DFT results

With DFT-HSE06, we obtain for the (110) surface of alpha-CsCl [Pm-3m] (5.6 Å film) an electron affinity (EA) of 1.0 eV.
Calculations on a (11-20)-oriented surface of rhombohedral ordered Ge$_{0.25}$Si$_{0.75}$ [R3m] (hydrogen-terminated film, 5.8 Å thick) with DFT-PBEsol yield an electron affinity (EA) of 3.4 eV.
Calculations on a (0001) slab of Mn$_3$Ir (t ≈ 8 Å, outermost Mn atoms replaced with Al) with DFT-r2SCAN yield a work function Φ of 4.7 eV.
Calculations on the (100) surface of VMoC [I-4m2] (8.3 Å film) with DFT-PBEsol yield a surface formation energy of 2.5 J m-2.